{"formula": "YPdPt₂Ge₂", "sg": "#164", "xc": "DFT (r2SCAN)", "V_zz(Pt) [×10²¹ V/m²]": 6.60, "Pt quadrupolar asymmetry parameter η_Q": 0.00}
{"formula": "AuRhSe₄", "sg": "#10", "xc": "DFT (r2SCAN)", "V_zz(Au) [×10²¹ V/m²]": 24.4, "Au quadrupolar asymmetry parameter η_Q": 0.35, "absolute value of the nuclear quadrupole coupling constant of gold [MHz]": 323, "highest NQR transition frequency for Au [MHz]": 165}
{"formula": "CoRhPt", "sg": "#12", "xc": "DFT (r2SCAN)", "V_zz(Co) [×10²¹ V/m²]": 2.59, "Co quadrupolar asymmetry parameter η_Q": 0.28, "absolute value of the nuclear quadrupole coupling constant of cobalt [MHz]": 26.3, "highest NQR transition frequency for Co [MHz]": 5.58, "Rh quadrupolar asymmetry parameter η_Q": 0.23}
{"formula": "IrPtSb₄", "sg": "#14", "xc": "DFT (r2SCAN)", "V_zz(Ir) [×10²¹ V/m²]": -5.02, "Ir quadrupolar asymmetry parameter η_Q": 0.40, "absolute value of the nuclear quadrupole coupling constant of iridium [MHz]": 99.1, "highest NQR transition frequency for Ir [MHz]": 50.8, "V_zz(Pt) [×10²¹ V/m²]": -1.85, "Pt quadrupolar asymmetry parameter η_Q": 0.65}
{"formula": "WMoRhPt", "sg": "Pmmm", "xc": "DFT (r2SCAN)", "V_zz(W) [×10²¹ V/m²]": 2.18, "W quadrupolar asymmetry parameter η_Q": 0.42, "V_zz(Mo) [×10²¹ V/m²]": 0.86, "Mo quadrupolar asymmetry parameter η_Q": 0.51, "absolute value of the nuclear quadrupole coupling constant of molybdenum [MHz]": 0.459, "highest NQR transition frequency for Mo [MHz]": 0.132}
{"formula": "AuSb₂As₂", "sg": "#12", "xc": "r²SCAN+rVV10", "V_zz(Au) [×10²¹ V/m²]": 22.4, "Au quadrupolar asymmetry parameter η_Q": 0.55, "absolute value of the nuclear quadrupole coupling constant of gold [MHz]": 297, "highest NQR transition frequency for Au [MHz]": 156}
{"formula": "SrTbAuTe₃", "sg": "#63", "xc": "r²SCAN+rVV10", "V_zz(Au) [×10²¹ V/m²]": 6.22, "Au quadrupolar asymmetry parameter η_Q": 0.66, "absolute value of the nuclear quadrupole coupling constant of gold [MHz]": 82.3, "highest NQR transition frequency for Au [MHz]": 44.0}
{"formula": "C₉H₅F₃Hg", "sg": "#19", "xc": "r²SCAN+rVV10", "V_zz(Hg) [×10²¹ V/m²]": -116, "Hg quadrupolar asymmetry parameter η_Q": 0.04, "absolute value of the nuclear quadrupole coupling constant of mercury [MHz]": 1084, "highest NQR transition frequency for Hg [MHz]": 542}